Simulation summary

Crystal & System & Functional & Remark & Length of the shortest tungsten–tungsten bond [angstrom] & Largest bond length d(W–W) [angstrom] & Shortest W–C bond length to the adsorbate [angstrom] & d$_{max}$(W–C_ads) [angstrom] \\
\hline
W(110) (clean surface) & surface W atom (bonded to 10 W, and to 2 C of the adsorbate; 0.1 Å above the adsorbate-free surface's top heavy atom) beside reacted thiophene (split into C4H4 (on W) and S (on W)), coverage 0.88 per nm² & r2SCAN+rVV10 & other products may be lower & 2.72 & 3.19 & 2.27 & 2.65 \\